- silicon (100) surface in the 2×1 reconstruction with one chlorine atom bonded to each dimer atom, surface Cl atom (bonded to Sn of the adsorbate; 2.9 Å above the adsorbate-free surface's top heavy atom) beside reacted Sn(NMe2)4 (split into C4H12Cl2N2Sn (with Cl2 from the slab, with no bond to the surface) and 2 × C2H6N (on Si)), surface concentration Γ = 0.85 nm⁻²: r2SCAN+rVV10 (remark: other products may be lower) Cl–Sn(ads) bond length 2.42 Å
- the gas-phase reaction BH3(OMe2) → BH3 + Me2O: ωB97M(2)//PBE0-D3(BJ) (remark: this method missed its lab check) ΔH_diss(298 K) of the bond 83.2 kJ mol⁻¹
- oxygen vacancy in amorphous mixed In–Ga oxide, metal ratio In:Ga = 1:1, structure 6, 180 atoms per cell, EF = EC, μ = ½E(O2): DD-PBE0 (remark: a learned potential made the glass; not checked against measurements) formation energy of the energetically most favourable site, charge +2 2.71 eV, formation energy of the energetically most favourable site, charge 0 2.71 eV
- AlCl3F* → AlCl3* + F* on the Al-terminated RuAl(100) surface: r2SCAN+rVV10//rev-vdW-DF2 (remark: this method puts whole depositions too far uphill) reaction energy E_rxn, non-interacting separate adsorbates 0.53 eV